Mn5O8 (space group C2/m), (110) surface, ending in O over O and Mn, from the bulk band edges / r²SCAN+U / valence band maximum below the vacuum level 6.45 eV
wurtzite GaN (space group P63mc), interstitial H next to interstitial H / DFT-HSE06 / pairing energy (H_i^• + H_i^• → (H_i–H_i)^••, positive means attraction) -0.28 eV / pairing energy (H_i′ + H_i^• → (H_i–H_i)^×, positive means attraction) 1.77 eV